gas-phase reaction e + CF$_{3}$CH$_{2}$OCF$_{2}$CHF$_{2}$ → CHF$_{2}$CF$_{2}$OCHCF$_{3}$ + H⁺ + 2e, parent molecule: 1,1,2,2-tetrafluoroethyl 2,2,2-trifluoroethyl ether | ωB97M-V//ωB97X-D3(BJ) | thermochemical threshold at 0 K: 17.69 eV
GaN(10$\bar{1}$0)-supported Ni_6 cluster (bare support), lowest form found, unreacted with the surface | r²SCAN+rVV10 (remark: this method missed its lab check; the program warned about an electronic state; the flat form isn't level) | single-atom removal energy, referenced to an isolated adatom on the surface: 1.17 eV
crystalline CoCl$_{2}$ (R-3m), etch reaction CoCl2(s) + Hacac(g) → CoCl(acac)(g) + HCl(g) | RPBE//r²SCAN+rVV10 (remark: only r2SCAN+rVV10 has a lab check's verdict) | overall ΔE per removed atom: 0.62 eV
O vacancy near the interface of monoclinic HfO$_{2}$ with its (001) face on amorphous SiO$_{2}$, 0.8 Å into the monoclinic HfO2 from interface 2, at a site bonded to 2 Hf | HSE06 (remark: one site in one model; this method missed its lab check) | optical level for charge +2 to +1, above the valence-band maximum of monoclinic HfO$_{2}$: 4.82 eV | ionic relaxation energy in charge state +1 after a vertical transition from charge state +2: 1.17 eV | optical level for charge +1 to +2, above the valence-band maximum of monoclinic HfO$_{2}$: 2.24 eV | ionic relaxation energy in charge state +2 after a vertical transition from charge state +1: 1.41 eV | configuration-coordinate difference ΔQ between the +2 and +1 charge states: 4.9 amu^½ Å
Cu$_{2}$O(100) with a bridging OH density of 5.6 nm⁻², as a model of the native oxide on Cu, reaction Ru(tmm)(CO)3 → Ru(tmm)(CO)2* + CO (Ru(tmm)(CO)3 = tricarbonyl(trimethylenemethane)ruthenium) at a full inhibitor layer of (dimethylamino)trimethylsilane (bound by SiMe3(NMe2) + H* → SiC3H9* + C2H7N; 2.8 per nm²), 1.43 nm² cell | r²SCAN+rVV10 (remark: not checked against measurements; from a constrained structure, not a true saddle) | saddle-point energy relative to the isolated reactants: 3.34 eV | activation barrier from the adsorbed state: 3.67 eV | E$_{TS}$(inhibited) − E$_{TS}$(uninhibited), each at its best site: 2.88 eV
scandium platinum silicide ScPt$_{2}$Si (Cmcm), r2SCAN structure, axes a < c < b | HSE06 + Boltzmann transport with a constant mean free path (remark: the same calculation in r2SCAN missed its lab check; so anisotropic that a polycrystal's value can lie far from the mean) | apparent carrier conc. n$_{Hall}$ at 295 K (from magnitude of avg. R$_{H}$): 11.5 ×10²² cm⁻³ | Hall mobility per nanometre of carrier mean free path (T = 295 K): 0.237 cm²/(V s)
amorphous InGaZnO4 of low density (4.75 g/cm³), Zn atom (bonded to 3 O; 3.06 Å from the defect) at an O vacancy holding one H (charge -1; as H on metal; the missing O was bonded to 1 In and 2 Ga; nearest metals Ga at 1.6 Å, Ga at 1.8 Å, In at 2.3 Å, Zn at 3.2 Å and Zn at 3.2 Å) | r2SCAN (remark: not checked against measurements; a learned potential made the glass; metals trap two of the electrons, and in HSE06 such forms are almost never as stable as charge +1; without the cell's charged background, about 0.2 eV higher per unit of positive charge; with the core hole its sign may differ) | initial-state Zn 1s core-level binding energy shift relative to the Zn average in the defect-free film: 0.27 eV | defect-induced initial-state shift in the Zn 1s binding energy of the same atom: -0.47 eV
the gas-phase dissociative ionization e⁻ + H2NO → HNO + H⁺ + 2 e⁻ | r²SCAN-D4//ωB97X-D3(BJ) (remark: not checked against measurements) | thermochemical threshold at 0 K: 16.56 eV
bare TiN(100), O atom (bonded to S) of intact adsorbed MeSO3H, coverage 0.86 per nm² | r²SCAN ΔSCF on r²SCAN+rVV10 geometries (remark: its lab check passed, but had no case like this; at best metastable, as a reacted form is lower; the hole is probably overscreened in this small cell; a charge-transfer final state, so the main line may lie higher) | O 1s binding energy (referenced to the Fermi level, calibrated to one measured line): 534.11 eV
L12 TiPd$_{3}$, r2SCAN structure | r2SCAN | Sharvin conductance per unit area through the (001) plane: 0.236 ×10¹⁵ S/m² | Sharvin conductance per unit area through the (110) plane: 0.240 ×10¹⁵ S/m² | Sharvin conductance per unit area through the (111) plane: 0.239 ×10¹⁵ S/m²
Ru(C2H5)Cp(CO)2 adsorbed on Ru(10-15) precovered with 5.9 O per nm², 1.69 nm² cell | RPBE//rev-vdW-DF2 (remark: the same calculation in rev-vdW-DF2 missed its lab check on clean surfaces; the layer rearranges into a higher form than its reference, and a lower one may exist; the search may have missed a lower arrangement of the layer) | ΔE$_{ads}$ (negative for stable adsorption): 0.27 eV | change in adsorption energy relative to the clean surface (positive = weaker binding): 0.96 eV
interfacial O at coincident Mo(110)/TiN(001), one solute atom per 0.84 nm², matched at 12:10 surface cells, rotated by 26.2°, TiN strained by -1.9% and -4.1% | PBEsol (remark: the same calculation in r2SCAN missed its lab check; an idealized interface, with no sites tried inside the TiN; the fracture surfaces are metastable) | Rice-Wang embrittlement energy per solute atom, signed negative for embrittlers and positive for cohesion enhancers, solute ending up on the TiN fracture surface: -0.09 eV